First-principles data

Task: estimate the HSEsol result for Co5Cu2Al7 (space group P4/mmm).
Answer: elastic constant C33 257.9 GPa, elastic constant C44 148.8 GPa and Voigt-Reuss-Hill Poisson ratio ν_VRH 0.226

Q: What does TM give for Ta incorporated on the Pb sublattice (Ta_Pb) in plumbic oxide (space group Pnma, orthorhombic) (1/8 substitution) (remark: doubtful: it includes the strain energy of another functional's geometry)?
A: The substitution energy E_sub is -6.83 eV.